Formula; Space group; System; Theory; Remark; Result
ReSnS₂Se₂; P3̄m1; -; DFT-HSE06; doubtful: it includes the strain energy of another functional's geometry; formation energy -0.2 eV/atom
CsRb₂AsO₄; I4̄2m; -; MACE-MPA-0 (machine-learned potential); -; volume 23 Å³/atom
HfTiGe2O8; I-4; -0.8% biaxial strain in the (001) plane; DFT-PBEsol; -; "median energy of the optical transitions 7.294 eV; energy relative to the unstrained cell 2.154 meV/atom; mean in-plane stress, positive in tension -4.113 GPa"
ordered ScTe₀.₅S₀.₅; R3̄m; -; DFT-r2SCAN; -; volume 21 Å³/atom